{"formula": "LaSi3N5", "sg": "P212121", "xc": "DFT-r2SCAN", "mean on site force constant (La) [N/m]": 153, "mean on site force constant (Si) [N/m]": 578, "mean on site force constant (N) [N/m]": 392}
{"formula": "Fe12CoGe3", "sg": "Pm-3m", "xc": "DFT-r2SCAN", "mean on site force constant (Fe) [N/m]": 155, "mean on site force constant (Co) [N/m]": 122, "mean on site force constant (Ge) [N/m]": 134}
{"formula": "Cu2FeSiSe4", "sg": "I-42m", "xc": "DFT-r2SCAN", "mean on site force constant (Cu) [N/m]": 70, "mean on site force constant (Fe) [N/m]": 107, "mean on site force constant (Si) [N/m]": 215, "mean on site force constant (Se) [N/m]": 148}
{"formula": "CoFeO(PO4)", "sg": "Pnma", "xc": "r²SCAN+U", "mean on site force constant (Co) [N/m]": 175, "mean on site force constant (Fe) [N/m]": 261, "mean on site force constant (P) [N/m]": 989, "mean on site force constant (O) [N/m]": 317}